r²SCAN+rVV10 gives a Pca2_1 ZrO2 (001) slab in vacuum (8 cation layers) (polar axis c, bare, faces named by its polarization as cut) (remark: not checked against measurements; the film left that phase as it relaxed, and what it became depends on the search) a vacuum level at the polarization's positive face minus that at its negative face of 0.00 eV.
HSE06 on r²SCAN+rVV10 geometries predicts that a free-standing (101) film of 8 cation layers cut from polar orthorhombic (Pca21) HfO2 (polar axis c, at -1.5% biaxial strain, bare) (remark: not checked against measurements; it may have no barrier to the lower form; only metastable) has a vacuum level at the polarization's positive face minus that at its negative face of -3.02 eV.
r²SCAN on r²SCAN+rVV10 geometries predicts that a free-standing (001) film of 6 cation layers cut from polar orthorhombic (Pca21) Hf0.5Zr0.5O2 (polar axis c, Hf and Zr in alternate planes, with 1 × (3 O replaced by 2 N) on each face per 26 Å² cell, faces named by its polarization as cut) (remark: not checked against measurements; the film left that phase as it relaxed, and what it became depends on the search) has a vacuum level at the polarization's positive face minus that at its negative face of 1.46 eV.